melt-quenched amorphous silicon magnesium oxynitride (Si0.81Mg0.19O0.417N0.929) by r2SCAN+rVV10 (remark: a learned potential made the glass) -> electronic dielectric constant ε_el 3.58, static dielectric constant ε_0 8.55